Simulation summary

At the DFT-LDA level, a neutral aluminum-site vacancy (site 2 of 3) in alumina (R-3) (40 atoms/cell) shows a total magnetization of the cell of 3 μ_B and a maximum spin magnetic moment on a single atom of 0.256 μ_B. According to PBE0, a silicon-on-aluminum substitution (site 1 of 3) in ordered In0.25Al0.75N (P3m1) (x_Si = 8.33%) (remark: doubtful) has a total magnetization of the cell of 0.500 μ_B and a maximum spin magnetic moment on a single atom of 0.036 μ_B. According to SCAN, a neutral vanadium interstitial in Bi3V3N8 (Pm) (28 atoms/cell) has a total magnetization of the cell of 1 μ_B and a maximum spin magnetic moment on a single atom of 0.523 μ_B. At the PBE+D3(BJ) level, a neutral P vacancy (site 2 of 4) in Al7P4As3 (R3m) (42-atom cell) (remark: doubtful) shows a total magnetization of the cell of 0.333 μ_B and a maximum spin magnetic moment on a single atom of 0.077 μ_B. According to HSEsol, Se substituting for N in GaAl3N4 (P-43m) (1 in 16) (remark: doubtful) has a total magnetization of the cell of 0.000 μ_B and a maximum spin magnetic moment on a single atom of 0.000 μ_B. At the DFT-LDA level, Cd substituting for Al (site 1 of 4) in Al4SeS3 (P3m1) (1 in 16) (remark: doubtful: the moment doesn't fit the electron count, so bands are partly filled on this k-mesh) shows a total magnetization of the cell of 0.505 μ_B and a maximum spin magnetic moment on a single atom of 0.027 μ_B. According to GGA-PBE, a neutral indium antisite on the phosphorus site (site 1 of 3) in ordered InP0.75As0.25 (R3m) (32 atoms/cell) (remark: doubtful) has a total magnetization of the cell of 0.220 μ_B and a maximum spin magnetic moment on a single atom of 0.030 μ_B. At the GGA-PBE level, a boron-on-carbon substitution in CsCNS (Pnma) (x_B = 25%) shows a total magnetization of the cell of 1 μ_B and a maximum spin magnetic moment on a single atom of 0.247 μ_B. According to mBJ, an oxygen-on-nitrogen substitution in willemite-II silicon nitride (x_O = 6.25%) (remark: doubtful) has a total magnetization of the cell of 0.245 μ_B and a maximum spin magnetic moment on a single atom of 0.016 μ_B. According to DFT-LDA, a neutral phosphorus-site vacancy (next to 2 Al and 2 Ga) in GaAl3P3As (Cm) (32-atom supercell, -1% in-plane biaxial strain, (001)-oriented in the ordered crystal's frame) (remark: doubtful) has a total magnetization of the cell of 0.159 μ_B and a maximum spin magnetic moment on a single atom of 0.029 μ_B. According to GGA-PBE, Ir substituting for Pt in Ti2Pt2SiGe (P-4m2) (1 in 8) (remark: doubtful: the moment doesn't fit the electron count, so bands are partly filled on this k-mesh) has a total magnetization of the cell of 0.583 μ_B and a maximum spin magnetic moment on a single atom of 0.092 μ_B. At the rev-vdW-DF2 level, a neutral Cr vacancy in CrSe2 (P63/mmc) (under +1% of biaxial strain in the (0001) plane, 24-atom cell) (remark: doubtful: the moment doesn't fit the electron count, so bands are partly filled on this k-mesh) shows a total magnetization of the cell of 2.932 μ_B and a maximum spin magnetic moment on a single atom of 1.049 μ_B. According to vdW-DF-C09, a titanium-on-chromium substitution in chromium(III) fluoride (R-3c) (substituted fraction x = 1/8) has a total magnetization of the cell of 22 μ_B and a maximum spin magnetic moment on a single atom of 2.883 μ_B. According to GGA-PBEsol, a strontium-on-sodium substitution (9-fold site) in Na6S5O (P3) (substituted fraction x = 1/18) (remark: doubtful) has a total magnetization of the cell of 0.332 μ_B and a maximum spin magnetic moment on a single atom of 0.039 μ_B. At the GGA-PBE level, neutral hydrogen in an interstitial position in CaCuF4 (I4/mcm) (24 atoms/cell) shows a total magnetization of the cell of 3 μ_B and a maximum spin magnetic moment on a single atom of 0.657 μ_B. At the GGA-PBE level, a neutral selenium-site vacancy (site 1 of 3) in a sheet of HfSSe (27 atoms/cell) (remark: doubtful) shows a total magnetization of the cell of 0.478 μ_B and a maximum spin magnetic moment on a single atom of 0.077 μ_B. According to GGA-PBEsol, a neutral aluminum-site vacancy in ordered Ga0.5Al0.5N (P3m1) (36 atoms/cell) (remark: doubtful: the moment doesn't fit the electron count, so bands are partly filled on this k-mesh) has a total magnetization of the cell of 0.585 μ_B and a maximum spin magnetic moment on a single atom of 0.467 μ_B. At the GGA-PBEsol level, a germanium-on-indium substitution (next to 1 As and 3 P) in ordered InP0.5As0.5 (P3m1) (x_Ge = 5.56%) (remark: doubtful) shows a total magnetization of the cell of 0.209 μ_B and a maximum spin magnetic moment on a single atom of 0.024 μ_B. According to GGA-PBE, an aluminum-on-germanium substitution in GeSi2O6 (C2) (x_Al = 25%) has a total magnetization of the cell of 1 μ_B and a maximum spin magnetic moment on a single atom of 0.141 μ_B. According to rSCAN, a neutral indium-site vacancy in Rb3InS3 (C2/m) (28 atoms/cell) has a total magnetization of the cell of 1 μ_B and a maximum spin magnetic moment on a single atom of 0.240 μ_B. At the r2SCAN+D3(BJ) level, a neutral S vacancy (site 8 of 8) in HfSn3S8 (Cm) (24-atom cell) (remark: doubtful) shows a total magnetization of the cell of 0.192 μ_B and a maximum spin magnetic moment on a single atom of 0.021 μ_B. At the PW91 level, a bismuth-on-titanium substitution in ilmenite-type zinc metatitanate (R-3) (substituted fraction x = 1/8) shows a total magnetization of the cell of 0.971 μ_B and a maximum spin magnetic moment on a single atom of 0.131 μ_B. According to RPBE+D3, Pb substituting for Ga in zinc-blende GaN (F-43m) (1 in 16) (remark: doubtful: the moment doesn't fit the electron count, so bands are partly filled on this k-mesh) has a total magnetization of the cell of 0.594 μ_B and a maximum spin magnetic moment on a single atom of 0.075 μ_B. At the r2SCAN+rVV10 level, a tantalum-on-hafnium substitution (site 1 of 2) in Hf2TiVO8 (Pm) (substituted fraction x = 1/4) shows a total magnetization of the cell of 3 μ_B and a maximum spin magnetic moment on a single atom of 1.389 μ_B. At the GGA-PBEsol level, a neutral nitrogen interstitial in ordered Ge1.5Si1.5N4 (Imm2) (28 atoms/cell) (remark: doubtful) shows a total magnetization of the cell of 0.500 μ_B and a maximum spin magnetic moment on a single atom of 0.113 μ_B. At the PBEsol+D3 level, a neutral silicon-site vacancy in magnesium metasilicate perovskite (40 atoms/cell) shows a total magnetization of the cell of 4 μ_B and a maximum spin magnetic moment on a single atom of 0.466 μ_B. At the GGA-PBEsol level, a neutral tantalum-site vacancy in monoclinic lanthanum tantalate (24 atoms/cell) shows a total magnetization of the cell of 1 μ_B and a maximum spin magnetic moment on a single atom of 0.332 μ_B. According to PBE+D3(BJ), a neutral fluorine-site vacancy (5-fold site) in Li6MgF8 (Fm-3m) (30 atoms/cell) has a total magnetization of the cell of 1 μ_B and a maximum spin magnetic moment on a single atom of 0.065 μ_B. At the GGA-PBE level, neutral copper in an interstitial position in K2MgZnF6 (Fm-3m) (30 atoms/cell) (remark: doubtful) shows a total magnetization of the cell of 0.999 μ_B and a maximum spin magnetic moment on a single atom of 0.280 μ_B. At the r2SCAN meta-GGA level, a lead-on-antimony substitution in trigonal cesium antimony bromide (P-3m1) (substituted fraction x = 1/4) (remark: doubtful: the moment doesn't fit the electron count, so bands are partly filled on this k-mesh) shows a total magnetization of the cell of 0.536 μ_B and a maximum spin magnetic moment on a single atom of 0.050 μ_B. At the DFT-LDA level, a mercury-on-indium substitution in InGa3Se3S (P3m1) (substituted fraction x = 1/4) (remark: doubtful) shows a total magnetization of the cell of 0.001 μ_B and a maximum spin magnetic moment on a single atom of 0.000 μ_B. According to PBE+D3(BJ), an indium-on-tin substitution in TiSn2Se6 (P-3m1) (x_In = 12.5%) (remark: doubtful) has a total magnetization of the cell of 0.977 μ_B.